- TlHg3 [Pm-3m]: r2SCAN+rVV10 (remark: doubtful) mean Fermi velocity 12.19 10⁵ m/s
- ZrHfN2 [P-6m2], -0.8% strain applied along the [1-100] axis: DFT-PBEsol (remark: doubtful) mean Fermi velocity 4.790 10⁵ m/s
- HfN [P63/mmc], (0001) in-plane biaxial strain of -0.5%: DFT-PBEsol (remark: doubtful) mean Fermi velocity 4.955 10⁵ m/s
- RuGe [P63/mmc], starting prototype: NiAs: SCAN (remark: doubtful) mean Fermi velocity 2.071 10⁵ m/s
- hcp Ir, (0001) in-plane biaxial strain of +1%: DFT (LDA) (remark: doubtful) mean Fermi velocity 5.264 10⁵ m/s, energy relative to the unstrained cell 5.776 meV/atom
- BiCuAuAg [P3m1]: DFT (LDA) (remark: doubtful) mean Fermi velocity 8.805 10⁵ m/s
- L11 CuNi [R-3m]: DFT (LDA) mean Fermi velocity 3.567 10⁵ m/s, largest spin moment on one atom 0.000 μB
- MoN [I4/mmm]: SCAN mean Fermi velocity 4.967 10⁵ m/s
- CdSnSe2 [P4/mmm], +2.4% strain applied along the [001] axis: DFT-r2SCAN (remark: doubtful) mean Fermi velocity 6.983 10⁵ m/s
- L11 CuPt [R-3m], (0001) in-plane biaxial strain of -1%: DFT-PBEsol mean Fermi velocity 7.813 10⁵ m/s, energy relative to the unstrained cell 3.846 meV/atom, mean in-plane stress, positive in tension -4.455 GPa
- Si [Pm-3m]: PBE+D3 (remark: doubtful) mean Fermi velocity 13.34 10⁵ m/s
- Al [Im-3m]: DFT-PBE (remark: doubtful) mean Fermi velocity 16.14 10⁵ m/s
- AgNi [R-3m], +1.5% strain applied along the [0001] axis: MS2 mean Fermi velocity 3.233 10⁵ m/s
- L12 PdNi3 [Pm-3m]: DFT-PBE (remark: doubtful) mean Fermi velocity 2.390 10⁵ m/s
- Zn2Sr [P6/mmm], under 3 GPa pressure: DFT-r2SCAN mean Fermi velocity 5.892 10⁵ m/s
- B1 AgF: PBEsol+SOC mean Fermi velocity 2.155 10⁵ m/s